DFT results

Task: estimate the r²SCAN result for V2W7(10-10) (space group P-3m1, No. 164) (t_film = 3.8 Å) (remark: doubtful).
Answer: density of states within about 0.2 eV of the Fermi level 0.961 states/eV per atom

Q: What does GGA-PBEsol give for Ag3In(100) (space group Pmmn, No. 59) (t_film = 7.1 Å)?
A: The density of states within about 0.2 eV of the Fermi level is 0.458 states/eV per atom.